First-principles data

compound; case; functional; remark; stable charge from the valence band maximum to the conduction band minimum of Si₀.₇₅Ge₀.₂₅ [e]
regular Si-Si bond + 2 F, near the SiO₂/Si₀.₇₅Ge₀.₂₅(001) interface (Si₀.₇₅Ge₀.₂₅ strained to Si); 1.5 Å into the Si0.75Ge0.25 from interface 1; HISS; "one site in one model; shallow levels aren't counted; includes a wider rearrangement of the stack; its depth differs with its charge"; 0.00